DFT results

vapor-phase conversion of RhH(PF3)3 into RhH2(OH)(PF3)3 via H2O oxidative addition by ωB97X-D3(BJ) => Hirshfeld charge on the Rh in the first reactant -0.06 e, O-H distance (reacting bond in the second reactant) 0.96 Å, O-H Mayer bond order (reacting bond in the second reactant) 1.00, Hirshfeld charge on the O in the second reactant -0.33 e
the gas-phase oxidative addition Rh(C2H4)(acac) + PH3 → RhH(C2H4)(acac)(PH2), acac: acetylacetonate by ωB97X-D3(BJ) => Hirshfeld charge on the Rh in the first reactant 0.33 e, P-H distance (reacting bond in the second reactant) 1.42 Å, P-H Mayer bond order (reacting bond in the second reactant) 0.98, Hirshfeld charge on the P in the second reactant 0.02 e